First-principles data

crystal, space group, system, method, remark, result
indium aluminum sulfide InAlS3, -, "Cl substitutional on S (site 1 of 3) in a sheet, 1 in 24", LDA, doubtful, vacuum work function 4.7 eV
Sc2BiS, R-3m, -, HLE17, -, DOS near E_F (about ±0.2 eV) 0.619 states/eV per atom; ⟨v_F⟩ 3.500 10⁵ m/s
calcium lanthanum nitride Ca2LaN2, R-3m, "(11-20) slab, 3.7 Å film", r2SCAN, -, ⟨d_NN⟩ 2.240 angstrom; vertical distance between the film's topmost and bottommost nuclei 1.919 angstrom; shortest interatomic distance 2.199 angstrom
scandium palladium silicide Sc2PdSi2, P4/mbm, "(100) slab, 6.3 Å film", HSE06, -, vacuum work function 3.8 eV
Ba-Ag-Bi compound BaAg2Bi2, P-1, "In substitutional on Ag (6-fold site), 1 in 12", HISS, -, DOS near E_F (about ±0.4 eV) 0.165 states/eV per atom
CoPt3Ni2Al6, C2/m, "Ga substituting for Al (next to 2 Co, 2 Ni and 4 Pt), 1 in 12", r2SCAN, not the ground state, DOS near E_F (about ±0.4 eV) 0.338 states/eV per atom; degree of spin polarisation around E_F -7.34 %; total magnetization of the cell 3.137 Bohr magnetons; highest spin magnetic moment among all atomic sites 1.477 Bohr magnetons
gold gallium telluride AuGa5Te8, P-42m, "Bi substitutional on Te (next to 1 Au and 2 Ga), 12.5% Bi", r2SCAN, -, "lattice parameter along the a axis 5.929 angstrom; c 12.43 angstrom; doped-site bond distance d_avg, averaged over the 3 nearest neighbours 2.762 angstrom; ΔV_atom/V_atom 0.139 %"
TaMoSe4, -, "Sb substituting for Se (next to 3 Ta) in a sheet, 1 in 24", HSE06, -, vacuum work function 5.4 eV
titanium silicide Ti3Si2, P4/mbm, -, PET-MAD-S 1.6 (machine-learned potential), -, formation energy per atom -0.8 eV per atom
Ca-Ag-Ga compound Ca3Ag2Ga, P4/mmm, -, r2SCAN, -, DOS near E_F (about ±0.4 eV) 0.553 states/eV per atom
ordered Hg0.25Zn0.75S0.625Se0.375, R3m, "Te substitutional on Se (site 1 of 3), 1 in 9", r2SCAN+D3(BJ), doubtful: it includes the strain energy of another functional's geometry, ΔE_sub 0.9 eV
lithium lanthanum rhodium silicide LiLaRhSi2, F222, -, MACE-MPA-0 (machine-learned potential), -, stiffness matrix element C44 56.89 GPa; Poisson's ratio (Hill) 0.292; longitudinal wave velocity of the polycrystalline aggregate 5.221 km/s; transverse sound velocity v_t of the polycrystalline aggregate 2.830 km/s; Θ_D (elastic) 358.6 K
ordered Sc0.25In0.25Al0.5N, R-3m, -, PBEsol, -, formation energy per atom -1.0 eV per atom
α-cristobalite GeO2, P41212, "Ag substituting for Ge, 1 in 8", r2SCAN, -, ΔE_sub 8.1 eV
InSbSSe2, -, sheet, HSE12, -, calculated largest E_g near the Fermi energy 1.564 eV; calculated energy separation between the highest filled and lowest empty states 1.564 eV
Zr-Ir-Pd-Al compound ZrIrPdAl, F-43m, "(110) slab, 4.5 Å film", PBEsol, -, DOS near E_F (about ±0.2 eV) 0.770 states/eV per atom
Co-Sn compound CoSn8, P-62m, "(10-10) slab, 20.8 Å film", PET-OMat-S (machine-learned potential), -, surface energy per unit area 0.2 J/m2
hafnium sulfide Hf2S3, R-3, "neutral H interstitial, 30-atom cell, S-rich", HSE06, doubtful: it includes the strain energy of another functional's geometry, formation energy E_f 0.4 eV
calcium rhodium boride Ca2Rh6B, Fm-3m, "(111) slab, 4.7 Å film", PBEsol, -, DOS near E_F (about ±0.2 eV) 1.254 states/eV per atom
CdHg2SeTe2, Cmc21, "(100) surface, 6.7 Å film", Stillinger-Weber (force field), -, surface energy per unit area 0.4 J/m2
Ti2NAs, R3m, "neutral vacancy on the As sublattice, 28-atom cell", HSE06, -, DOS near E_F (about ±0.4 eV) 0.316 states/eV per atom
gallium vanadium oxide Ga2V2O7, C2/m, -, r2SCAN, -, highest spin magnetic moment among all atomic sites 0.824 Bohr magnetons
RbBrF2, R-3m, "(11-20) surface, 4.6 Å film", HSE06, -, surface energy per unit area 0.1 J/m2
hafnium niobium titanium carbide Hf2Nb3TiC6, C2/m, "(100) slab, 14.3 Å film", r2SCAN, -, surface energy per unit area 3.6 J/m2